amorphous Zn–Hf–Sn–O (32.7 at.% Zn, 8.8 at.% Hf, 2.7 at.% Sn and 55.8 at.% O) was studied in r2SCAN with HSE06's shift (remark: a learned potential made the glass), where its index of refraction (n) for 633 nm light equals 2.015.
amorphous Al52Ta18Ti17Si13 oxide was studied in r2SCAN (remark: a learned potential made the glass), where its ε(0) equals 11.3.